## hydroxylated (-111) surface of monoclinic ZrO$_{2}$ with 4.5 bridging OH groups per nm², C atom (bonded to 3 H and C; one of 2 alike) of intact adsorbed AlMe2(OiPr), θ = 0.75 nm⁻²
r2SCAN ΔSCF on r2SCAN+rVV10 geometries results
remark: not checked against measurements; a bond of the surface opens
carbon 1s core-electron binding energy shift (ΔCEBE) relative to C bonded to 3 H and one C in gaseous (CH3)2AlOCH(CH3)2: -1.01 eV
initial-state part of the C 1s shift (relative to C bonded to 3 H and C in gaseous AlMe2(OiPr)): 0.03 eV
final-state relaxation contribution to the C 1s core-level shift, referenced to C bonded to 3 H and C in the free AlMe2(OiPr) molecule: -1.04 eV

## borosilicate glass with four B to 15 Si (modelled as Si30B8O72), reaction Si-O + H2 → Si-H + H-O of one molecule with one Si-O bond, at one 1.63 Å bond picked as typical, with the attacked Si bonded to 4 O, and the leaving O to 2 Si at an angle of 126° to the bond
rev-vdW-DF2 on r2SCAN+rVV10 geometries results
remark: the same calculation in r2SCAN+rVV10 missed its lab check on reaction energies; the glass is a bond-switching model
energy of the product minus that of the free molecule plus the empty glass: 1.44 eV

## HF$_{2}$⁻-induced splitting of Hf(OH)$_{3}$-OHf(OH)$_{3}$ (HfO$_{2}$ model cluster) at its Hf–O bond under aqueous conditions, 4 additional explicit waters, etchant concentration 1 mol/L, via initial coordination of the entering group to the metal
B3LYP-D4/C-PCM results
remark: this method missed its lab check; the metal has fewer neighbors than in many solids, so may react far more easily than its film; the metal may hold too few waters; ωB97M-V's barriers on metals are below measured ones; forms with a further bridge, which can be much lower, were left out
ΔG at 25 °C from the lower to the upper of the two points defining the ωB97M-V barrier: 58.4 kJ/mol

## amorphous InGaZnO_x (In/Ga/Zn molar ratio 2/3/1), 15 non-hydroxyl O atoms (those within 4 Å of the defect) at interstitial H (charge -1; as a hydroxyl; nearest metals Ga at 2.6 Å, Ga at 2.6 Å, Ga at 2.8 Å, Ga at 3.4 Å and Zn at 3.4 Å)
r2SCAN results
remark: not checked against measurements; a learned potential made the glass; it may ionize in a larger cell; metals trap two of the electrons, and in HSE06 such forms are almost never as stable as charge +1; without the cell's charged background, about 0.2 eV higher per unit of positive charge
average initial-state O 1s core-level binding energy shift relative to the same atoms in the defect-free structure: -0.04 eV

## molybdenum (space group Im-3m), ordered alloy with Au substituting for 1 of 16 Mo atoms, neutral Mo$_{15}$Au supercell, space group Pm-3m, uniaxial tension along [100], transverse stresses relaxed
PBEsol results
σ$_{true}$ at 11.2% tensile strain: 20.3 GPa
σ$_{true}$ at 12.5% tensile strain: 19.9 GPa
σ$_{true}$ at 15% tensile strain: 18.5 GPa

## indium gallium zinc oxide (space group P2/m), gallium–vacancy complex (Ga$_{\mathrm{Zn}}$–v$_{\mathrm{Zn}}$), cation-ordered structure, total magnetic moment 1 μB for q = 0 and 0 μB for q = -1
HSE06 + one-dimensional multiphonon theory results
remark: one charge is never the lowest (negative U); the carrier changes its orbital on the way; such values missed their lab check badly, and real capture can be far faster
direct MPE electron capture cross section at 300 K (initial charge 0): 7.5e-18 cm²
direct MPE electron capture cross section at 150 K (initial charge 0): 1.2e-18 cm²
direct MPE electron capture cross section at 450 K (initial charge 0): 2.8e-17 cm²
C$_{n}$ (300 K, direct multiphonon capture, defect charge q = 0 before capture): 1.7e-10 cm³/s
E$_{σ}$ for electron capture near 300 K, initial charge state q = 0: 0.09 eV

## amorphous In-Ga oxide (In:Ga = 1:5), O atom (bonded to 1 In and 2 Ga; 2.16 Å from the defect) at interstitial H (charge -1; as H on metal; nearest metals Ga at 1.5 Å, Ga at 2.2 Å, Ga at 2.6 Å, Ga at 3.2 Å and Ga at 3.3 Å)
HSE06 on r2SCAN geometries results
remark: such values missed their lab check; a learned potential made the glass; usually not the lowest form at this charge
¹⁷O quadrupole coupling C_Q (eQV_zz/h): 6.10 MHz

## Ir substituting for one Rh atom at a depth of 5.2 Å in Rh(110)
RPBE on rescaled rev-vdW-DF2 geometries results
remark: the same calculation in rev-vdW-DF2 missed its lab check on pure metals
E$_{f}$(Ir_Rh) with respect to solid Ir and Rh: -0.06 eV

## diamond cubic elemental silicon (space group Fd-3m), indium–selenium complex (In$_{\mathrm{Si}}$–Se$_{\mathrm{Si}}$), μ$_{tot}$(q = +1) = 0 μB, μ$_{tot}$(q = 0) = 1 μB
HSE06 results
remark: such energies were too low in their lab check
E$_{em}$^vert (e⁻ capture, initial q = +1): 0.15 eV
vertical photoionization energy for electron emission from charge state 0: 0.24 eV
vertical emission energy for recombination of a valence band hole with the defect in charge state 0: 0.89 eV
optical ionization energy (vertical) for hole detrapping from charge +1: 0.99 eV

## InP (F-43m) with Sc on 6.25% of the In sites (1.2×10²¹ cm⁻³), periodic array of neutral dopants, at the undoped r2SCAN+rVV10 lattice, no spin-orbit coupling
TASK on r2SCAN geometries results
remark: the same calculation in HSE06 missed its lab check
calculated change in E$_{g}$ with doping (host-like valence edge to host-like conduction edge): 0.290 eV

## wurtzite aluminium nitride (space group P6$_{3}$mc), silicon–titanium complex (Si$_{\mathrm{Al}}$–Ti$_{\mathrm{Al}}$), charge +1, spin 1/2, about C1 symmetry, nucleus: Ti with 4 N at 1.95 to 2.06 Å, part of the defect and with the most spin
HSE06 results
remark: transition-metal guests' couplings missed their lab check; much of the isotropic part may be the PAW potential's error; the orbital term is left out, and may be large
isotropic HFCC of titanium-47: 36.2 MHz

## hydrated F⁻ cleaving the Si-Si bond of Si(OH)$_{3}$-Si(OH)$_{3}$, a cluster model of silicon, plus 3 explicit H2O, etchant conc. 1 M, proceeding associatively
r2SCAN-D4/SMD//B3LYP-D4 results
remark: this method missed its lab check
G(reactant complex) − G(separated reactants) at 25 °C: -12.0 kJ/mol
first transition-state free energy referenced to the reactants at infinite separation (silicon–fluorine bond formation, 25 °C): 21.3 kJ/mol
free-energy difference at 25 °C (first intermediate, an adduct, minus separated reactants): 14.0 kJ/mol
free energy of the second transition state (Si–Si bond breaking) with respect to the isolated reactants at 25 °C: 65.0 kJ/mol
Gibbs free energy change at 25 °C from the separated reactants to the second intermediate, with the bond broken and a new group bonded to the central atom: 35.1 kJ/mol
G$_{rel}$ of the product complex (25 °C, reference: infinitely separated reactants): -129.3 kJ/mol

## chlorine loss from adsorbed SiH$_{3}$Cl (SiH$_{3}$Cl* → SiH$_{3}$* + Cl*) on the Si-terminated C54-TiSi$_{2}$(111) slab carrying 3.7 preadsorbed N(CH$_{3}$)$_{2}$/nm², periodic surface cell of 1.36 square nanometres
r2SCAN+rVV10//rev-vdW-DF2 results
remark: not checked against measurements; an adsorbed state may be short-lived; it may split as it lands
ΔE$_{rxn}$ (species adsorbed separately): -0.21 eV

## gold dialuminide (space group Fm-3m), lithium-on-aluminum substitution (Li$_{\mathrm{Al}}$)
r2SCAN results
net Bader charge of lithium: 0.86 e
atomic magnetic moment of lithium: 0 μ_B
defect relaxation volume: 1.1 Å³
minimum Li-Au distance: 2.65 Å
minimum Li-Al distance: 2.99 Å

## gas-phase abstraction Ru(PhEt)(chd) + F → Ru(cyclo[C(CHCH3)CHCHCHCHCH])(chd) + HF, PhEt: ethylbenzene, chd: 1,3-cyclohexadiene
transition-state theory with Eckart tunneling on ωB97M-V//ωB97X-D3(BJ) results
remark: not checked against measurements; in ωB97M-V at 300 °C it's limited by collisions, so only an upper bound; overstated, as the saddle lies below the reactants
log10 of the fraction of collisions leading to reaction at 100 °C (high-pressure limit): 0.0
log10 of the fraction of collisions leading to reaction at 200 °C (high-pressure limit): 0.0
log10 of the fraction of collisions leading to reaction at 300 °C (high-pressure limit): 0.0
log10 of the fraction of collisions leading to reaction at 400 °C (high-pressure limit): 0.0

## the reaction Co(acac)3* → Co(CH3C(O)CHC(CH2)O)(acac)2* + H* on Co/Si-terminated CoSi(100) precovered with 2.6 CH3 per nm², 1.56 nm² cell, acac: acetylacetonate
harmonic transition-state theory on rev-vdW-DF2 results
remark: this method missed its lab check on clean surfaces' barriers; may be too fast, as any rise to the separated fragments isn't counted
log10 k$_{f}$(200 °C) in s⁻¹: 6.2
log10 k$_{f}$(300 °C) in s⁻¹: 7.2
log10 k$_{f}$(400 °C) in s⁻¹: 7.9

## zinc-blende GaSb (space group F-43m), interstitial Au
r2SCAN+rVV10 results
gold Bader net charge at a total defect charge of +1: -0.49 e
gold Bader net charge at a total defect charge of 0: -0.57 e

## Q³ α-cristobalite SiO$_{2}$(101) surface (4.9 SiOH nm⁻²), band of the torsion of OH bonded to Si (2 modes per cell) at the reacting site before the step O-HfCl3* + glycol → O-HfCl2(OCH2CH2OH)* + HCl (earlier: HfCl4 binds at O-H and loses Cl as HCl), slab model with a cell area of 1.6 nm²
r2SCAN+rVV10 results
remark: such values missed their lab check in r2SCAN+rVV10; less sure, as it couples to atoms that were held
harmonic freq. (intensity-weighted avg.): 497 cm-1
harmonic vibrational frequency upon H-to-D isotopic substitution: 361 cm-1

## beta-Si3N4 (space group P63/m), Hf on Si's site next to a vacancy of N, charge -2, spin 1/2, on the N site with 3 Si at a mean 1.74 Å, about Cs symmetry, nucleus: N with 3 Si at 1.72 to 1.74 Å, 3.6 Å from the atom with the most spin, mean of 2 alike
r2SCAN on HSE06 geometries results
e²Qq/h (¹⁴N): -2.27 MHz
spin density integrated over the atom's Voronoi cell: 0.039 electrons

## perovskite (KTaO$_{3}$)_8 containing 1 substitutional Na at K positions, stress-free, space group Pm-3m, pseudocubic axes a ≤ b ≤ c, single domain at 0 K and fixed strain
LDA results
remark: the same calculation in r2SCAN+rVV10 missed its lab check; the soft mode is very sensitive to the pseudopotentials
mean static relative permittivity: 203
static relative permittivity along the a axis: 203
static permittivity ε$_{b}$: 203
c-axis static dielectric constant: 203

## gas-phase ion-pair formation e⁻ + CoCp(C2Me2)(CO) → CoCp(CO)⁻ + MeC≡CMe⁺ + e⁻, C2Me2: 2-butyne
B2GP-PLYP-D3(BJ)//ωB97X-D3(BJ) results
remark: not checked against measurements; the double hybrid and the other functionals disagree
thermodynamic threshold energy at 0 K: 10.86 eV

## CH$_{3}$CH$_{2}$I* → CH$_{2}$CH$_{2}$I* + H* on Ru(0001) precovered with 4.9 I/nm², periodic surface cell of 1.02 square nanometres
optB88-vdW//rev-vdW-DF2 results
remark: the same calculation in rev-vdW-DF2 missed its lab check on clean surfaces' barriers; an adsorbed state may be short-lived
reverse activation barrier from the separately adsorbed products: 0.59 eV

## iridium(IV) oxide (space group P4$_{2}$/mnm), chlorine trapped by the oxygen vacancy, Cl coordination: 3 Ir + 5 O, incl. E$_{f}$ of the O vacancy, μ_Cl from Cl$_{2}$(g), μ_O from elemental O
r2SCAN results
remark: not checked against measurements
solution energy E$_{sol}$ excluding zero-point energy: 3.07 eV
E$_{sol}$ (with ZPE): 3.12 eV

## bare W(110), one impact of a neutral 50 eV Ar atom, incident at 75° from the normal, on a line that passes 1.83 Å from W at the top and 1.43 Å from W at the top, slab at 0 K
r2SCAN molecular dynamics results
remark: the error in the total energy is over a tenth of the energy lost; one trajectory, not a mean
final KE of the retained atoms (t = 217 fs): 0.33 eV
final potential energy gain after 217 fs: 0.24 eV
energy extracted by the damping forces emulating the rest of the solid over the whole 217 fs run: 0.11 eV